Simulation summary

Task: estimate the r²SCAN result for O_i near the SiO2/GaN interfaces (polar faces of GaN) (0.2 Å into the GaN from interface 1, the Ga face, (0001), of GaN against SiO2, bonded to 2 Ga + 1 N at charge +2, bonded to 3 Ga at charge -2) (remark: one site in one model; a metastable level in HSE06; the same calculation in HSE06 missed its lab check).
Answer: transition level above valence band of GaN (0/-1) 1.60 eV and transition level above valence band of GaN (-1/-2) 1.53 eV

Task: estimate the HISS result for an N vacancy with added H near the interface of Si3N4 on the polar faces of GaN (1.2 Å into the amorphous Si3N4 from interface 1, the Ga face, (0001), of GaN against Si3N4) (remark: one site in one model; a metastable level in HSE06; the same calculation in HSE06 missed its lab check).
Answer: transition level above valence band of GaN (+1/0) 2.29 eV

Task: estimate the r²SCAN result for V_Al near the interface of coherently strained Al0.25Ga0.75N on GaN(0001) (6.1 Å into the Al0.25Ga0.75N from interface 2, the N face, (000-1), of GaN against Al0.25Ga0.75N, at a site bonded to 4 N) (remark: one site in one model; not converged with the cell's size; the same calculation in HSE06 missed its lab check).
Answer: transition level above valence band of GaN (-2/-3) 1.60 eV